Simulation summary

HSE06 run on PbThF6 (Pmma) finished: theoretical lowest direct bandgap = 7.19 eV
r2SCAN run on zinc thorium tin bromide ZnThSnBr8 (I-4) finished: density = 5.06 g/cm^3, energy relative to competing phases = 48 meV/atom, cohesive energy Ec = 3.30 eV/atom
PBE run on cesium zinc sulfide Cs2Zn3S4 (Ibam) finished: formation energy per atom = -0.99 eV/atom
r2SCAN+rVV10 run on Cu-Ga compound CuGa (Pm-3m) finished: theoretical band gap = 0.00 eV
r2SCAN run on ZrIr4Be (I4/mmm) finished: formation energy per atom = -0.72 eV/atom
r2SCAN run on KTmPt4 (F-43m) (remark: 4f moments left out) finished: magnetic moment = 0.00 μ_B/atom
r2SCAN run on KAgC2 (P4/mmm) finished: incompressibility = 32 GPa
r2SCAN+rVV10 run on SnS4 (P-1) finished: density = 3.31 g/cm^3, energy relative to competing phases = 34 meV/atom, cohesive energy Ec = 3.43 eV/atom
r2SCAN+U run on FeSnF5 (I4) finished: volume = 15.6 Å³ per atom
HSE06 run on GdNaSiS4 (Pnma) finished: theoretical band gap = 3.20 eV
r2SCAN+rVV10 run on sodium beryllium fluoride Na2BeF4 (R3) finished: magnetic moment = 0.00 μ_B/atom
r2SCAN run on Lu-Zn-Al compound LuZnAl (P6_3mc) finished: formation energy per atom = -0.49 eV/atom
r2SCAN run on NaBTeO5 (C2/c) finished: formation energy per atom = -1.69 eV/atom
r2SCAN run on Ce-Ir-Al compound CeIr2Al5 (Immm) finished: density = 7.55 g/cm^3, energy relative to competing phases = 73 meV/atom, cohesive energy Ec = 5.36 eV/atom, total DOS at the Fermi energy = 0.47 per eV per atom
HSE06 run on La3BaCsSb2TeSeS (R3m) finished: volume = 36.8 Å³ per atom
r2SCAN+D4 run on TaSbO3 (P1), no spin finished: formation energy per atom = -2.24 eV/atom
r2SCAN run on cesium titanium fluoride CsTiF4 (Cmcm) finished: magnetic moment = 0.00 μ_B/atom
r2SCAN+rVV10 run on rubidium rhenium bromide Rb2ReBr6 (P-3m1) finished: maximum on-site magnetic moment = 1.94 Bohr magnetons, saturation magnetic polarisation Js = 0.00 T, E(lowest non-FM order) − E(FM) = -22 meV per magnetic atom
r2SCAN run on PrAlO3 (R-3c) (remark: 4f moments left out) finished: magnetic moment = 0.00 μ_B/atom
r2SCAN run on cesium thulium molybdenum oxide CsTmMo2O8 (Pccm) finished: volume = 15.8 Å³ per atom
PBE run on rubidium zirconium selenide Rb2ZrSe3 (Cmcm) finished: theoretical lowest direct bandgap = 1.32 eV
r2SCAN+rVV10 run on silver bismuth tin selenide AgBiSn2Se4 (C2/m) finished: formation energy per atom = -0.37 eV/atom
r2SCAN+rVV10 run on radium barium iodide RaBaI3 (Cmc2_1) (remark: the crystal is unstable) finished: ΔE for I(s) release = 3.01 eV/atom
HSE06 run on CsHPO3 (P-1) finished: theoretical band gap = 6.33 eV
r2SCAN run on LiLaS2 (P3m1) finished: volume = 25.6 Å³ per atom
PBE+U run on copper manganese fluoride CuMnF4 (P2_1/c) finished: volume = 13.3 Å³ per atom
r2SCAN+D4 run on AgAuF8 (P-1) finished: volume = 13.8 Å³ per atom
r2SCAN run on Sc-Mn-Co compound Sc2MnCo (Fm-3m) finished: density = 4.84 g/cm^3, energy relative to competing phases = 46 meV/atom, cohesive energy Ec = 4.16 eV/atom, total DOS at the Fermi energy = 0.37 per eV per atom
r2SCAN run on gadolinium magnesium iridium boride GdMg3Ir5B (P2/m) finished: density = 13.14 g/cm^3, cohesive energy Ec = 5.55 eV/atom, total DOS at the Fermi energy = 0.47 per eV per atom
r2SCAN+U run on strontium aluminum tungsten oxide Sr2AlWO6 (I4/mmm) finished: maximum on-site magnetic moment = 0.41 Bohr magnetons, saturation magnetic polarisation Js = 0.00 T, E(lowest non-FM order) − E(FM) = -25 meV per magnetic atom
PBE run on CsHIF7 (Amm2) finished: density = 3.36 g/cm^3, energy relative to competing phases = 43 meV/atom, cohesive energy Ec = 3.11 eV/atom
r2SCAN run on barium strontium ruthenium oxide BaSrRu2O6 (I4/mmm) finished: maximum on-site magnetic moment = 1.19 Bohr magnetons, saturation magnetic polarisation Js = 0.39 T, abs(P(EF)) = 65 %, E(lowest non-FM order) − E(FM) = 18 meV per magnetic atom